Calculated properties

With r²SCAN, we obtain for Y₆As₃P₂Te in #12 a Bader partial charge averaged over Y sites of 1.82 e, a Bader partial charge averaged over As sites of -1.87 e, a Bader partial charge averaged over P sites of -1.94 e and a Bader partial charge averaged over Te sites of -1.40 e.
Calculations on SrPd₄Zn₂Al in #166 with r²SCAN yield a Bader partial charge averaged over Sr sites of 1.38 e, a Bader partial charge averaged over Pd sites of -0.96 e, a Bader partial charge averaged over Zn sites of 0.29 e and a Bader partial charge averaged over Al sites of 1.90 e.
With r²SCAN, we obtain for CaMg2Ga2 in I4/mmm a Bader partial charge averaged over Ca sites of 1.39 e, a Bader partial charge averaged over Mg sites of 1.38 e and a Bader partial charge averaged over Ga sites of -2.08 e.
With r²SCAN+U, we obtain for Cu₄OF₆ in #137 a Bader partial charge averaged over Cu sites of 1.41 e, a Bader partial charge averaged over O sites of -1.16 e and a Bader partial charge averaged over F sites of -0.75 e.